Formula & Space group & Theory & Volume [Å³/atom] \\
\hline
Ca2Mn2As2N & I4/mmm & r²SCAN & 18.2 \\
Ba2MgAu4Al3 & P-4m2 & r²SCAN & 23.3 \\